DFT results

[r2SCAN] Li₆TaBiO₈ [#42], -3% uniaxial deformation along [010], cell otherwise fixed (remark: doubtful): harmonic mean of the directional hole effective masses = 2.586 m_0
[TASK] NaCaSbCl₆ [#149] (remark: doubtful): harmonic mean of the directional hole effective masses = 2.207 m_0
[rev-vdW-DF2] Pb3CdTe4 [Amm2]: harmonic mean of the directional hole effective masses = 0.155 m_0
[r2SCAN] InGa₄P₂As₃ [#44]: harmonic mean of the directional hole effective masses = 0.327 m_0
[BEEF-vdW] Be₄Mg₂SeTe₅ [#8], at p = 2 GPa (remark: doubtful): harmonic mean of the directional hole effective masses = 0.397 m_0
[r2SCAN] Ti3Ni3PtSb4 [Cm]: harmonic mean of the directional hole effective masses = 0.739 m_0
[TASK] As₄SnS₈ [#216], at p = 4.5 GPa: harmonic mean of the directional hole effective masses = 0.679 m_0, median photon energy of the optical transitions = 4.446 eV
[HLE16] AlPSnS [#156]: harmonic mean of the directional hole effective masses = 0.758 m_0
[rVV10] C₁₆H₄Cl₄N₄ [#2], at p = 1 GPa (remark: doubtful): harmonic mean of the directional hole effective masses = 1.351 m_0
[PBEsol+D3(BJ)] C₁₆H₁₀ZnN₄O₂ [#2], at p = 1 GPa: harmonic mean of the directional hole effective masses = 2.111 m_0
[MS1] CsAlTe2 [Immm]: harmonic mean of the directional hole effective masses = 0.908 m_0
[r2SCAN] CsRb₃P₂Br₁₀ [#25], at p = 0.5 GPa: harmonic mean of the directional hole effective masses = 1.673 m_0
[optB88-vdW] Cs₂InBiI₆ [#146]: harmonic mean of the directional hole effective masses = 0.067 m_0
[rMS-RPBEl] La₄InGa₃O₁₂ [#2] (remark: doubtful): harmonic mean of the directional hole effective masses = 1.206 m_0
[r2SCAN] SnZnGe₂O₆ [#146], ordered R3 structure with 29% unlike-atom pairs: harmonic mean of the directional hole effective masses = 1.691 m_0
[PBEsol] LiPAsN [#24]: harmonic mean of the directional hole effective masses = 0.274 m_0
[rVV10] C₅H₄N₂O₃S₂ [#2] (remark: doubtful): harmonic mean of the directional hole effective masses = 1.863 m_0
[MVS] AuCdAlTe₃ [#8] (remark: doubtful): harmonic mean of the directional hole effective masses = 0.320 m_0
[PBEsol] Fr₂TiH₆ [#164]: harmonic mean of the directional hole effective masses = 0.704 m_0, arithmetic mean of the Voigt and Reuss shear moduli = 8.90 GPa, E_VRH = 22.02 GPa, C11 = 33.47 GPa, C12 = 11.54 GPa
[vdW-DF-cx] Cs₄Ag₂AsP [#38]: harmonic mean of the directional hole effective masses = 1.083 m_0
[AK13] Ga2SeS [P2/m], +1% uniaxial strain along [010]: harmonic mean of the directional hole effective masses = 0.804 m_0
[TASK] KMg₄PAs₂ [#123], at p = 4 GPa (remark: doubtful): harmonic mean of the directional hole effective masses = 0.612 m_0
[SCAN] BaIn2O4 [I4/mmm]: harmonic mean of the directional hole effective masses = 1.470 m_0
[PBEsol] BaCr₂O₅ [#59] (remark: doubtful: the gap is so narrow that the bands may be inverted): harmonic mean of the directional hole effective masses = 0.974 m_0